| Crystal | Symmetry | System | Method | Remark | Result |
|---|---|---|---|---|---|
| YBaB12 | No. 225 | neutral yttrium monovacancy, periodic cell with 56 atoms | DFT (PBEsol) | - | density of states N(E) averaged over approximately E_F ± 0.4 eV 0.058 states/eV per atom |
| Cd3BeS2Te2 | No. 160 | (11-20) face, slab thickness = 4.2 Å | HSE12 | - | E_vac − E_CBM 3.08 eV |
| Pd2Pt6B | No. 225 | copper dopant on a platinum site, 1/24 substitution | r2SCAN meta-GGA | - | energy of substitution -0.32 eV |
| Hf5ScC6 | No. 12 | (0 1 0) face, slab thickness = 9.8 Å | DFT (PBEsol) | - | WF 3.75 eV |
| Cd2SnGeP2As2 | C2 | - | DFT (PBEsol) | - | v_t (polycrystal) 2.369 km s⁻¹; Debye temperature (elastic) 269.6 K |
| Mo3Nb | No. 225 | (1 1 0) face, slab thickness = 11.2 Å | HSE12s | doubtful | density of states N(E) averaged over approximately E_F ± 0.2 eV 0.618 states/eV per atom |
| neptunium trichloride | No. 176 | (0001) face, slab thickness = 6.3 Å | DFT (PBEsol) | - | maximum local spin moment 3.756 μB |
| cubic perovskite MoBaO3 | No. 221 | - | PBEsol+U | - | density of states N(E) averaged over approximately E_F ± 0.4 eV 0.390 states/eV per atom |
| ZrSiSe4 | I41/a | - | DFT (PBEsol) | - | volume per atom 21.7 Å^3/atom |
| MnMo2V6 | No. 12 | (0 0 1) face, slab thickness = 18.9 Å | DFT-LDA | - | WF 3.88 eV |
| Ti2Te3 | No. 12 | (1 0 0) face, slab thickness = 18.0 Å | r2SCAN meta-GGA | - | calculated electronic band gap 0.00 eV |
| VTlK2Se4 | No. 121 | (1 0 0) face, slab thickness = 7.8 Å | HSE06 hybrid DFT | - | calculated lowest direct band-gap energy E_dir 2.405 eV |